Calculated properties

Within WC, PtAu (No. 123) (remark: doubtful: the cell and its end members may not have kept one structure) is found to have an energy of mixing from Pt and Au in the Fm-3m structure of 92.20 meV/atom.